* CsHg2AuSi2Te6(0 2 1) (P2/c, monoclinic): r2SCAN+rVV10 surface formation energy 0.2 J/m²
* KCu3O4(0 0 1) (P4/mmm, tetragonal): r2SCAN+U (remark: may be polar) surface formation energy 0.5 J/m²
* CdSb2O6(0001) (P321, trigonal): r2SCAN meta-GGA (remark: may be polar) surface formation energy 1.3 J/m²
* tetragonal terbium pyrogermanate(1 0 1): r2SCAN meta-GGA surface formation energy 1.4 J/m²
* Ti2MoSi(2 2 1) (F-43m, cubic): r2SCAN meta-GGA surface formation energy 2.0 J/m²
* NaAlSi2C3(1 1 1) (P42/mmc, tetragonal): r2SCAN meta-GGA surface formation energy 1.0 J/m²
* chalcopyrite magnesium silicon arsenide(1 1 0): r2SCAN meta-GGA surface formation energy 0.7 J/m²
* ZrSe(1 1 0) (I41md, tetragonal): r2SCAN meta-GGA surface formation energy 1.4 J/m²